Computed values

Compound & Case & Theory & Remark & Mean length of the stretching bonds [Å] \\
\hline
otherwise H-passivated Si(001)-(2×1) surface & band of the symmetric Si-H stretch of SiH2 bonded to Cl and Ge (one mode per cell) at the reacting site after the step SiH2Cl2(g) → SiH2Cl* + Cl* (at the two atoms of one dimer (bare Si and bare Ge)), 2.4 nm² supercell & PBEsol & the product may have lower forms & 1.498 \\
amorphous SiO2 with 4.1 OH/nm² & band of the C-H stretch of CH2 bonded to C and N (the higher in wavenumber of 2 such; one mode per cell) at the reacting site after the step O-H* + O-Hf(NEtMe)3* → (O)2Hf(NEtMe)2* + HNEtMe (earlier: Hf(NEtMe)4 binds at O-H and loses NEtMe as HNEtMe), 1.5 nm² supercell & PBEsol & one small patch, and a learned potential made the glass; the product may have lower forms & 1.105 \\